DFT results

DFT (r2SCAN) predicts that orthorhombic Ca<sub>2</sub>Pd<sub>2</sub>Mg [Immm, orthorhombic] has an average DOS within approximately ±0.2 eV of the Fermi level of 0.399 states/eV per atom, a polarization-averaged intraband plasma energy of 5.107 eV and an orientationally averaged ρλ figure of merit of 14.56 10⁻¹⁶ Ω m².